AgSi2Bi3 (space group Cc) by r²SCAN -> cell volume per atom 32 A^3/atom
MgAu₅Cu₄ (space group P4/mmm, tetragonal), neutral vacant Mg site, supercell size: 40 atoms by r²SCAN -> mean outward displacement of first-shell atoms from the defect site -0.067 Å, largest atomic shift in the host crystal 0.168 Å
CsBeF₃ (space group P2₁2₁2₁, orthorhombic), (100)-oriented surface, 9.6 Å slab by r²SCAN (remark: doubtful: it includes the strain energy of another functional's geometry) -> surface energy 0.3 J m-2
cubic CaSiO₃ perovskite (space group Pm3̄m, cubic), Sr at the Ca position, site fraction 1/8 by HSE -> computed widest DOS gap near the Fermi level EF 5.761 eV, computed HOMO-LUMO energy gap ΔEHL 5.761 eV
Ti₂TaMoS₈ (space group Imm2, orthorhombic), neutral vacant S site (site 1 of 4), supercell size: 24 atoms by rev-vdW-DF2 -> electronic density of states near the Fermi level (within about 0.4 eV) 0.469 states/eV per atom
Fr₃Cu₂AgSb₂ (space group C2/m, monoclinic) by r²SCAN+SOC -> cell volume per atom 37 A^3/atom
Sn₃TeSe₃ (space group P2₁/m, monoclinic), neutral Se-on-Sn antisite (next to 4 Se and 2 Te), supercell size: 28 atoms by BEEF-vdW -> electronic density of states near the Fermi level (within about 0.4 eV) 0.406 states/eV per atom
VRh2Ga (space group P4/mmm) by PET-OMat-S (machine-learned potential) -> Hill-averaged shear modulus GH 88.74 GPa, Hill-averaged Young's modulus 231.4 GPa, second-order elastic constant C11 333.9 GPa, second-order elastic constant C12 98.33 GPa, second-order elastic constant C13 159.1 GPa, second-order elastic constant C33 269.6 GPa
Hf₂SnSSe₅ (space group Cm, monoclinic), 2D sheet, 1 monolayer by HSE06+D3 -> computed Eg^dir 1.608 eV
YPt₂Cu₂ (space group I4/mmm, tetragonal) by HSE12s -> computed band-gap energy 0.0 eV
Cd₃SSeTe (space group P6₃mc, hexagonal), Br at the S position, site fraction 1/6 by r²SCAN -> ΔE_sub 0.7 eV
BaPd2Al5 (space group Immm), (100) surface, 10.4 Å film by BEEF-vdW (remark: doubtful: it includes the strain energy of another functional's geometry) -> surface energy 1.1 J m-2
Ni₄ZnAl₃ (space group P4/mmm, tetragonal), Cd at the Al position (site 1 of 2), site fraction 1/12 by GGA-PBEsol -> electronic density of states near the Fermi level (within about 0.4 eV) 0.497 states/eV per atom
GaAl₂P₂Sb (space group Cm, monoclinic) by GGA-PBEsol -> Hill-averaged shear modulus GH 40.32 GPa, Hill-averaged Young's modulus 102.0 GPa, νH 0.266, hardness (Vickers, empirical estimate) 6.088 GPa, polycrystalline P-wave velocity 5.828 km/s
In2Ga4PAs5 (space group Cm), neutral As vacancy (site 2 of 5), 36-atom cell, from the pure elements by LDA (remark: doubtful: it includes the strain energy of another functional's geometry) -> formation enthalpy 3.4 eV
CdSn3Se4 (space group P4/mmm), (110) surface, 5.9 Å film by HSE -> computed band-gap energy 1.0 eV